Calculated properties

Q: What does r2SCAN give for Ni at the coincidence interface of Cu(111) with N-terminated wurtzite AlN(000-1) (one solute atom per 0.72 nm², matched at 13:9 surface cells, rotated by 13.9°, AlN strained by -2.2% and -2.2%) (remark: this method missed its lab check; an idealized interface, with no sites tried inside the AlN; the cell's two interfaces act on each other across the thin layer; the conductor would break within itself first; the fracture surfaces are metastable; includes a transfer of charge that parted faces wouldn't have)?
A: The Rice-Wang change in the work of separation per solute atom (negative if embrittling) (solute on the AlN fracture surface) is -1.34 eV and the change in the work of separation per area (solute on the AlN fracture surface) is -0.30 J/m².

Q: What does PBEsol give for titanium substituting for cobalt at the coincidence interface between Si-terminated CoSi2(111) and N-terminated WC-type TaN(0001) (one solute atom per 0.86 nm², matched at 7:12 surface cells, rotated by 10.9°, TaN strained by -2.2% and -2.2%) (remark: the same calculation in r2SCAN missed its lab check; an idealized interface, with no sites tried inside the TaN; a lower structure may exist; the clean interface may be only metastable; the conductor would break within itself first; the fracture surfaces are metastable)?
A: The Rice-Wang change in the work of separation per solute atom (negative if embrittling) (solute on the TaN fracture surface) is -1.12 eV.

Q: What does RPBE give for Mo at the coincidence-site interface formed by Ru(0001) and WC-structure TaN(0001) with N termination (one solute atom per 1.01 nm², matched at 16:13 surface cells, rotated by 13.9°, TaN strained by 2.2% and 2.2%) (remark: the same calculation in r2SCAN missed its lab check; an idealized interface, with no sites tried inside the TaN; the fracture surfaces are metastable)?
A: The Rice-Wang change in the work of separation per solute atom (negative if embrittling) (solute on the TaN fracture surface) is 0.32 eV.

Task: estimate the PBEsol result for Zn at the Σ13 symmetric tilt grain boundary of fcc Cu with boundary plane (431) and tilt axis [-111] (one solute atom per 0.98 nm²) (remark: only its sign in r2SCAN was checked against measurements).
Answer: Rice-Wang change in the work of separation per solute atom (negative if embrittling) (solute left where the cleavage finds it) -0.05 eV

Task: estimate the PBEsol result for Ti substituting for Ni at the Σ5 (210)[001] symmetric tilt grain boundary in NiAl with the CsCl structure (one solute atom per 0.73 nm²) (remark: not checked against measurements).
Answer: Rice-Wang change in the work of separation per solute atom (negative if embrittling) (solute at its most stable site on either fracture surface) -0.63 eV

Task: estimate the r2SCAN result for Cu at the coincidence interface of Ir(111) with Al-terminated α-Al2O3(0001) (one solute atom per 0.77 nm², matched at 3:1 surface cells, rotated by 30°, Al2O3 strained by -1.1% and -1.1%) (remark: this method missed its lab check; an idealized interface, with no sites tried inside the Al2O3; the cell's two interfaces act on each other across the thin layer).
Answer: Rice-Wang change in the work of separation per solute atom (negative if embrittling) (solute on the Ir fracture surface) 0.06 eV and change in the work of separation per area (solute on the Ir fracture surface) 0.01 J/m²

Task: estimate the RPBE result for Ge at the (20-21)[1-210] symmetric tilt grain boundary in hcp Ru (one solute atom per 0.72 nm²) (remark: only its sign in r2SCAN was checked against measurements).
Answer: Rice-Wang change in the work of separation per solute atom (negative if embrittling) (solute at its most stable site on either fracture surface) -1.30 eV

Task: estimate the RPBE result for Cr at the coincidence-site interface formed by Ru(0001) and low (α) quartz SiO2(0001) with O termination (one solute atom per 0.82 nm², matched at 13:4 surface cells, rotated by 13.9°, SiO2 strained by -0.9% and -0.9%) (remark: the same calculation in r2SCAN missed its lab check; an idealized interface, with no sites tried inside the SiO2; the fracture surfaces are metastable; the bare oxygen-rich face may have a lower form).
Answer: Rice-Wang change in the work of separation per solute atom (negative if embrittling) (solute on the Ru fracture surface) 0.68 eV

Q: What does RPBE give for Mn replacing Si at the (101) twin boundary in C54-phase TiSi2 (one solute atom per 0.80 nm², with a the shortest axis and c the longest) (remark: not checked against measurements)?
A: The Rice-Wang change in the work of separation per solute atom (negative if embrittling) (solute left where the cleavage finds it) is -0.47 eV.

Task: estimate the PBEsol result for the Ru_Ni substitution at the CSL Σ5 (310)[001] symmetric tilt boundary in CaF2-structured NiSi2 (one solute atom per 0.92 nm²) (remark: not checked against measurements; the fracture surfaces are metastable; the cut leaves faces that lie above the crystal's plain ones).
Answer: Rice-Wang change in the work of separation per solute atom (negative if embrittling) (solute at its most stable site on either fracture surface) 0.23 eV

Task: estimate the r2SCAN result for W_Al at the NiAl(110)/α-quartz SiO2(0001) coincidence interface with O-terminated SiO2 (one solute atom per 1.74 nm², matched at 15:8 surface cells, rotated by 30°, SiO2 strained by 2.9% and 0.8%) (remark: this method missed its lab check; an idealized interface, with no sites tried inside the SiO2; the partner has distorted; the conductor would break within itself first; the fracture surfaces are metastable; the bare oxygen-rich face may have a lower form).
Answer: Rice-Wang change in the work of separation per solute atom (negative if embrittling) (solute on the NiAl fracture surface) 0.16 eV and change in the work of separation per area (solute on the NiAl fracture surface) 0.01 J/m²

Q: What does r2SCAN give for As at the Σ3 (111)[1-10] symmetric tilt grain boundary in bcc Mo (one solute atom per 0.69 nm²) (remark: only its sign was checked against measurements)?
A: The Rice-Wang change in the work of separation per solute atom (negative if embrittling) (solute left where the cleavage finds it) is -0.25 eV and the change in the work of separation per area (solute left where the cleavage finds it) is -0.06 J/m².

Q: What does PBEsol give for W substituting for Ni at the (101) twin boundary in MnP-type NiSi (one solute atom per 1.01 nm²) (remark: not checked against measurements; the fracture surfaces are metastable)?
A: The Rice-Wang change in the work of separation per solute atom (negative if embrittling) (solute at its most stable site on either fracture surface) is -0.96 eV.

Q: What does r2SCAN give for Pt at the coincidence-lattice interface between Cu(111) and Si-terminated 3C-SiC(111) (one solute atom per 0.72 nm², matched at 13:9 surface cells, rotated by 13.9°, SiC strained by -1.4% and -1.4%) (remark: this method missed its lab check; an idealized interface, with no sites tried inside the SiC; the conductor would break within itself first)?
A: The Rice-Wang change in the work of separation per solute atom (negative if embrittling) (solute on the Cu fracture surface) is 0.34 eV and the change in the work of separation per area (solute on the Cu fracture surface) is 0.08 J/m².

Q: What does r2SCAN give for N solute at the CSL-matched Cu(111)‖Mo(110) interface (one solute atom per 1.11 nm², matched at 10:8 surface cells, rotated by 5.3°, Mo strained by 0.3% and -1.7%) (remark: this method missed its lab check; an idealized interface, with no sites tried inside the Mo; the conductor would break within itself first)?
A: The Rice-Wang change in the work of separation per solute atom (negative if embrittling) (solute on the Cu fracture surface) is 1.57 eV and the change in the work of separation per area (solute on the Cu fracture surface) is 0.23 J/m².

Task: estimate the RPBE result for tungsten impurity at the CSL Σ9 (114)[1-10] symmetric tilt boundary in fcc iridium (one solute atom per 1.25 nm²) (remark: only its sign in r2SCAN was checked against measurements; the parted cell's thin grains changed as it relaxed).
Answer: Rice-Wang change in the work of separation per solute atom (negative if embrittling) (solute at its most stable site on either fracture surface) -0.05 eV

Q: What does r2SCAN give for W substituting for Sc at the coincidence interface of Al3Sc(111) with N-terminated TiN(111) (one solute atom per 0.87 nm², matched at 1:4 surface cells, rotated by 0°, TiN strained by -3.4% and -3.4%) (remark: this method missed its lab check; an idealized interface, with no sites tried inside the TiN; the conductor would break within itself first)?
A: The Rice-Wang change in the work of separation per solute atom (negative if embrittling) (solute on the Al3Sc fracture surface) is -0.81 eV and the change in the work of separation per area (solute on the Al3Sc fracture surface) is -0.15 J/m².

Task: estimate the r2SCAN result for interfacial Nb in the Rh(111)/Ti-TiN(111) coincidence interface (Ti-terminated TiN) (one solute atom per 1.00 nm², matched at 16:13 surface cells, rotated by 13.9°, TiN strained by -0.4% and -0.4%) (remark: this method missed its lab check; an idealized interface, with no sites tried inside the TiN; the conductor would break within itself first).
Answer: Rice-Wang change in the work of separation per solute atom (negative if embrittling) (solute on the TiN fracture surface) 3.20 eV and change in the work of separation per area (solute on the TiN fracture surface) 0.51 J/m²

Q: What does PBEsol give for Ag at the coincidence interface of Ru(0001) with Ti-terminated TiN(111) (one solute atom per 1.01 nm², matched at 16:13 surface cells, rotated by 13.9°, TiN strained by 0.3% and 0.3%) (remark: the same calculation in r2SCAN missed its lab check; an idealized interface, with no sites tried inside the TiN; the conductor would break within itself first)?
A: The Rice-Wang change in the work of separation per solute atom (negative if embrittling) (solute on the Ru fracture surface) is -1.01 eV.

Task: estimate the PBEsol result for substitutional S on the Si site at the Si-terminated NiSi2(111)/Ta-terminated WC-type TaN(0001) coincidence interface (one solute atom per 0.88 nm², matched at 7:12 surface cells, rotated by 10.9°, TaN strained by -1% and -1%) (remark: the same calculation in r2SCAN missed its lab check; an idealized interface, with no sites tried inside the TaN; the conductor would break within itself first).
Answer: Rice-Wang change in the work of separation per solute atom (negative if embrittling) (solute on the TaN fracture surface) -2.91 eV

Q: What does PBEsol give for substitutional Al on W sites at the WSi2(110)/TiN(111) interface (tetragonal WSi2, N-terminated TiN) (one solute atom per 0.71 nm², matched at 4:9 surface cells, rotated by 0.2°, TiN strained by 1.2% and 0.4%) (remark: the same calculation in r2SCAN missed its lab check; an idealized interface, with no sites tried inside the TiN; the fracture surfaces are metastable)?
A: The Rice-Wang change in the work of separation per solute atom (negative if embrittling) (solute on the TiN fracture surface) is -2.14 eV.

Q: What does RPBE give for Mo dopant at the coincident-lattice interphase boundary between Cu(111) and body-centred cubic Ta(110) (one solute atom per 0.78 nm², matched at 14:10 surface cells, rotated by 10.2°, Ta strained by 3.1% and -2.7%) (remark: the same calculation in r2SCAN missed its lab check; an idealized interface, with no sites tried inside the Ta; the conductor would break within itself first)?
A: The Rice-Wang change in the work of separation per solute atom (negative if embrittling) (solute on the Cu fracture surface) is 1.05 eV.

Q: What does PBEsol give for Cu solute at the CSL-matched Ir(111)‖Ti(0001) interface (one solute atom per 1.02 nm², matched at 16:13 surface cells, rotated by 13.9°, Ti strained by 2.7% and 2.7%) (remark: the same calculation in r2SCAN missed its lab check; an idealized interface, with no sites tried inside the Ti; the interface's composition is only metastable; a lower structure may exist; the conductor would break within itself first)?
A: The Rice-Wang change in the work of separation per solute atom (negative if embrittling) (solute on the Ir fracture surface) is -0.18 eV.

Q: What does PBEsol give for Mn-for-Si substitution at the commensurate tetragonal MoSi2(110)/β-Si3N4(0001) interface (one solute atom per 0.53 nm², matched at 3:1 surface cells, rotated by 29.9°, Si3N4 strained by 3.1% and 2.8%) (remark: the same calculation in r2SCAN missed its lab check; an idealized interface, with no sites tried inside the Si3N4; the fracture surfaces are metastable)?
A: The Rice-Wang change in the work of separation per solute atom (negative if embrittling) (solute on the MoSi2 fracture surface) is -0.03 eV.

Task: estimate the r2SCAN result for Zn at the coincidence interface of Mo(110) with N-terminated TiN(111) (one solute atom per 0.98 nm², matched at 14:13 surface cells, rotated by 0.8°, TiN strained by 0.2% and -2.7%) (remark: this method missed its lab check; an idealized interface, with no sites tried inside the TiN; the fracture surfaces are metastable).
Answer: Rice-Wang change in the work of separation per solute atom (negative if embrittling) (solute on the TiN fracture surface) -1.10 eV and change in the work of separation per area (solute on the TiN fracture surface) -0.18 J/m²

Task: estimate the PBEsol result for Sb_Si at the coincidence-site interface between C54 TiSi2(001) and bcc-Ta(110) (one solute atom per 1.18 nm², matched at 6:15 surface cells, rotated by 10.7°, Ta strained by 1.6% and 0.2%, with a the shortest axis and c the longest) (remark: the same calculation in r2SCAN missed its lab check; an idealized interface, with no sites tried inside the Ta; the conductor would break within itself first).
Answer: Rice-Wang change in the work of separation per solute atom (negative if embrittling) (solute on the Ta fracture surface) -0.64 eV

Task: estimate the r2SCAN result for zinc impurity at the CSL Σ9 (114)[1-10] symmetric tilt boundary in fcc rhodium (one solute atom per 1.23 nm²) (remark: only its sign was checked against measurements; the host has moments that may be an artifact; the fracture surfaces are metastable).
Answer: Rice-Wang change in the work of separation per solute atom (negative if embrittling) (solute at its most stable site on either fracture surface) -0.54 eV and change in the work of separation per area (solute at its most stable site on either fracture surface) -0.07 J/m²

Q: What does r2SCAN give for interstitial B at the Al-terminated θ-CuAl2(001)/Ta-terminated WC-type TaN(0001) coincidence interface (one solute atom per 1.08 nm², matched at 3:15 surface cells, rotated by 15°, TaN strained by 0.1% and -3.7%) (remark: this method missed its lab check; an idealized interface, with no sites tried inside the TaN; the fracture surfaces are metastable; may depend strongly on the coverage; the host has moments that may be an artifact; the conductor would break within itself first)?
A: The Rice-Wang change in the work of separation per solute atom (negative if embrittling) (solute on the CuAl2 fracture surface) is -0.54 eV and the change in the work of separation per area (solute on the CuAl2 fracture surface) is -0.08 J/m².

Task: estimate the PBEsol result for Si at the coincidence interface of Ir(111) with N-terminated WC-type TaN(0001) (one solute atom per 1.02 nm², matched at 16:13 surface cells, rotated by 13.9°, TaN strained by 2.7% and 2.7%) (remark: the same calculation in r2SCAN missed its lab check; an idealized interface, with no sites tried inside the TaN; the fracture surfaces are metastable).
Answer: Rice-Wang change in the work of separation per solute atom (negative if embrittling) (solute on the Ir fracture surface) -0.03 eV

Task: estimate the PBEsol result for interfacial Mg in the Ir(111)/Ti-TiN(111) coincidence interface (Ti-terminated TiN) (one solute atom per 1.02 nm², matched at 16:13 surface cells, rotated by 13.9°, TiN strained by 0.8% and 0.8%) (remark: the same calculation in r2SCAN missed its lab check; an idealized interface, with no sites tried inside the TiN; the conductor would break within itself first).
Answer: Rice-Wang change in the work of separation per solute atom (negative if embrittling) (solute on the Ir fracture surface) -0.93 eV

Task: estimate the PBEsol result for Mg→Ru substitution (Mg in place of Ru) at the Σ3 (111)[1-10] symmetric tilt GB in CsCl-structure RuAl (one solute atom per 0.62 nm²) (remark: not checked against measurements; the fracture surfaces are metastable).
Answer: Rice-Wang change in the work of separation per solute atom (negative if embrittling) (solute at its most stable site on either fracture surface) -2.87 eV

Task: estimate the r2SCAN result for Si-for-Al substitution at the NiAl(110)‖w-AlN(000-1) (N-terminated) coincidence interface (one solute atom per 0.93 nm², matched at 8:11 surface cells, rotated by 12.4°, AlN strained by 3.7% and -2.7%) (remark: this method missed its lab check; an idealized interface, with no sites tried inside the AlN; the conductor would break within itself first).
Answer: Rice-Wang change in the work of separation per solute atom (negative if embrittling) (solute on the NiAl fracture surface) -0.11 eV and change in the work of separation per area (solute on the NiAl fracture surface) -0.02 J/m²